[PET-OMat-S (machine-learned potential)] Ti5Ag3 (space group P-4m2, #115): shear modulus (Hill average) = 53.63 GPa, Young's modulus (Hill average) = 138.8 GPa, elastic constant C11 = 208.4 GPa, elastic constant C12 = 63.63 GPa, elastic constant C13 = 60.60 GPa, elastic constant C33 = 227.6 GPa
[SevenNet-l3i5 (machine-learned potential)] Cs2SbOF5 (space group I4mm): shear modulus (Hill average) = 4.98 GPa, Young's modulus (Hill average) = 13.18 GPa, elastic constant C11 = 18.23 GPa, elastic constant C12 = 9.76 GPa, elastic constant C13 = 9.39 GPa, elastic constant C33 = 18.71 GPa
[rev-vdW-DF2] CaTl2O2 (space group R-3m, #166): shear modulus (Hill average) = 20.64 GPa, Young's modulus (Hill average) = 52.43 GPa, elastic constant C11 = 102.4 GPa, elastic constant C12 = 33.33 GPa, elastic constant C13 = 17.34 GPa
[MACE-MPA-0 (machine-learned potential)] Ru2PtCuAl4 (space group C222, #21): shear modulus (Hill average) = 65.93 GPa, Young's modulus (Hill average) = 174.9 GPa, Poisson's ratio (Hill average) = 0.326, longitudinal speed of sound in a polycrystal = 5.508 km/s, transverse speed of sound in a polycrystal = 2.797 km/s, elastic Debye temperature = 387.2 K
[MACE-MPA-0 (machine-learned potential)] BaSi4O9 (space group C2, #5): shear modulus (Hill average) = 62.93 GPa, Young's modulus (Hill average) = 164.6 GPa, Poisson's ratio (Hill average) = 0.307, longitudinal speed of sound in a polycrystal = 7.548 km/s, transverse speed of sound in a polycrystal = 3.981 km/s, elastic Debye temperature = 582.7 K
[PBEsol] ScAlO3 (space group P21/m, #11): shear modulus (Hill average) = 72.47 GPa, Young's modulus (Hill average) = 188.1 GPa, Poisson's ratio (Hill average) = 0.298, longitudinal speed of sound in a polycrystal = 8.650 km/s, transverse speed of sound in a polycrystal = 4.642 km/s [lab value: ScAlO3 (perovskite, Pnma): shear modulus = 140 GPa (isotropic aggregate value), longitudinal speed of sound = 10.08 km/s (isotropic aggregate value), transverse speed of sound = 5.72 km/s (isotropic aggregate)]
[SevenNet-0 (machine-learned potential)] LaCoNiB2 (space group I-4m2): shear modulus (Hill average) = 48.45 GPa, Young's modulus (Hill average) = 130.0 GPa, elastic constant C11 = 246.2 GPa, elastic constant C12 = 88.69 GPa, elastic constant C13 = 97.50 GPa, elastic constant C33 = 180.8 GPa
[PBEsol] ordered Cs0.5Li0.5Br (space group P4/mmm, #123): shear modulus (Hill average) = 6.95 GPa, Young's modulus (Hill average) = 18.13 GPa, highest zone-centre vibration of the computed cell = 132.9 cm⁻¹, Poisson's ratio (Hill average) = 0.305, longitudinal speed of sound in a polycrystal = 2.740 km/s, transverse speed of sound in a polycrystal = 1.452 km/s
[EAM (force field)] Pd2Cu3 (space group C2/m): shear modulus (Hill average) = 33.60 GPa, Young's modulus (Hill average) = 93.30 GPa, Poisson's ratio (Hill average) = 0.388, longitudinal speed of sound in a polycrystal = 4.254 km/s, transverse speed of sound in a polycrystal = 1.818 km/s, elastic Debye temperature = 259.0 K
[MACE-MPA-0 (machine-learned potential)] MgCd2ZnSO3 (space group Pm, #6): shear modulus (Hill average) = 25.33 GPa, Young's modulus (Hill average) = 69.02 GPa, highest zone-centre vibration of the computed cell = 475.8 cm⁻¹, energy of mixing from MgCd2ZnO4 and MgCd2ZnS4 in the Pm structure = -3.961 meV/atom, Poisson's ratio (Hill average) = 0.362, longitudinal speed of sound in a polycrystal = 4.832 km/s
[LDA] AgGa3As2Se2 (space group P-4m2, #115): shear modulus (Hill average) = 28.40 GPa, Young's modulus (Hill average) = 75.21 GPa, elastic constant C11 = 116.8 GPa, elastic constant C12 = 36.42 GPa, elastic constant C13 = 58.19 GPa, elastic constant C33 = 102.5 GPa
[PET-MAD-S 1.6 (machine-learned potential)] Al2B4As3Sb3 (space group P3m1, #156): shear modulus (Hill average) = 63.32 GPa, Young's modulus (Hill average) = 153.8 GPa, elastic constant C11 = 181.2 GPa, elastic constant C12 = 43.97 GPa, elastic constant C13 = 36.36 GPa, elastic constant C33 = 212.2 GPa